DFT results

Calculations on a Zn atom (in HOZn; bonded to O, and to 2 O of the surface) of the adsorbed product of the step O-ZnEt* + H2O → O-Zn(OH)* + C2H6 (earlier: ZnEt2 binds at O-H and loses Et as C2H6) on hydroxylated rutile SnO2(110), with 4.7 terminal OH and 4.7 bridging OH per nm² (coverage 0.78 per nm²) with r²SCAN+rVV10 (remark: the product may have lower forms) yield a bond length Zn-O of 1.80 Å, a shortest bond length Zn-O (to the surface) of 1.90 Å, a longest bond length Zn-O (to the surface) of 1.96 Å and a height above the adsorbate-free surface's top heavy atom of 0.6 Å.